Crystal, Symmetry, System, Theory, Remark, Net spin moment of the cell [μB], Largest spin moment on one atom [μB]
GeSiO4, "P21/c, no. 14", "neutral vacancy on the silicon sublattice, calculated in a cell of 36 atoms", r2SCAN, -, 3.928, 0.488
rutile HfO2, P42/mnm, "neutral Hf vacancy, 24-atom cell", LAK, -, 4.001, 0.652
ReNa5O6, "C2/m, no. 12", "neutral vacancy on the sodium sublattice (site 3 of 3), calculated in a cell of 36 atoms", PBEsol, -, 0.998, 0.163
Cd2AsI, "R3m, no. 160", "neutral vacancy on the cadmium sublattice (4-fold site), calculated in a cell of 28 atoms", LAK, "doubtful: the moment doesn't fit the electron count, so bands are partly filled on this k-mesh", 1, 0.400
cubic BZO, -, "zirconium-site iron, x_Fe = 14.3%", LAK, "doubtful: the run may have ended in a false, metastable or unconverged electronic or spin state", 2, 2.029
Cd6S5Se, "P3m1, no. 156", "selenium-site arsenic, 1 out of 4", r2SCAN, "doubtful: the moment doesn't fit the electron count, so bands are partly filled on this k-mesh", 0.778, 0.233
NbAlPb2O6, "P4/mmm, no. 123", "neutral lead-on-aluminum antisite defect, calculated in a cell of 40 atoms", PBE, doubtful, 0.000, 0.000
NiAs2O6, P-31m, "neutral Ni interstitial, 27-atom cell", PBE, "doubtful: the moment doesn't fit the electron count, so bands are partly filled on this k-mesh", 6.219, 1.393